[PBE0-D3(BJ)//ωB97X-D3(BJ)] gas-phase dissociative ionization e⁻ + MgH(NMe2) → MgH + NMe2⁺ + 2 e⁻ (remark: not checked against measurements; a ground state's spin is unsure; the ion is taken intact, though it has a lower isomer): thermodynamic threshold (T = 0 K) = 11.38 eV
[ωB97M-V//ωB97X-D3(BJ)] Pb⁻ + O channel of DEA to gaseous PbO (remark: not checked against measurements): thermodynamic threshold (T = 0 K) = 3.45 eV
[r²SCAN-D4//ωB97X-D3(BJ)] the gas-phase dissociative ionization e⁻ + BCl2(SMe) → BCl2⁺ + SMe + 2 e⁻ (remark: not checked against measurements): thermodynamic threshold (T = 0 K) = 11.70 eV
[ωB97M-V//ωB97X-D3(BJ)] the gas-phase dissociative electron attachment e⁻ + CF3CF=CHF → CF3CFCH + F⁻, parent molecule: (Z)-1,2,3,3,3-pentafluoropropene (remark: not checked against measurements): thermodynamic threshold (T = 0 K) = 1.94 eV
[PBE0-D3(BJ)//ωB97X-D3(BJ)] formation of [SiF3]⁻ together with rearranged [SiH3O]⁺ by electron impact on SiF3(OSiH3)(g) (remark: not checked against measurements): thermodynamic threshold (T = 0 K) = 9.90 eV
[ωB97M-V//ωB97X-D3(BJ)] O-loss channel forming SiH3O⁻ in DEA to gaseous SiH3OO, parent molecule: silylperoxyl radical (remark: not checked against measurements): thermodynamic threshold (T = 0 K) = -0.48 eV
[B2GP-PLYP-D3(BJ)//ωB97X-D3(BJ)] gas-phase dissociative electron attachment e⁻ + SiBr(NMe2)2 → SiBr(NMe2) + NMe2⁻ (remark: not checked against measurements): thermodynamic threshold (T = 0 K) = 1.53 eV
[B2GP-PLYP-D3(BJ)//ωB97X-D3(BJ)] the gas-phase dissociative electron attachment e⁻ + AuCl(C2H4) → AuCl⁻ + C2H4 (remark: not checked against measurements): thermodynamic threshold (T = 0 K) = 0.06 eV
[r²SCAN-D4//ωB97X-D3(BJ)] gas-phase dissociative ionization e⁻ + AsH(OMe) → AsH + OCH3⁺ (rearranged) + 2 e⁻ (remark: not checked against measurements): thermodynamic threshold (T = 0 K) = 10.09 eV
[B2GP-PLYP-D3(BJ)//ωB97X-D3(BJ)] dissociative (e,2e) reaction of gas-phase TeI leading to I⁺ and atomic Te (remark: not checked against measurements): thermodynamic threshold (T = 0 K) = 12.05 eV
[ωB97M-V//ωB97X-D3(BJ)] gas-phase dissociative electron attachment e⁻ + Se(OH)(OEt) → Se(OH) + OEt⁻ (remark: not checked against measurements): thermodynamic threshold (T = 0 K) = 0.81 eV
[B2GP-PLYP-D3(BJ)//ωB97X-D3(BJ)] gas-phase dissociative electron attachment e⁻ + Pd(allyl) → Pd⁻ + allyl (remark: not checked against measurements): thermodynamic threshold (T = 0 K) = 1.32 eV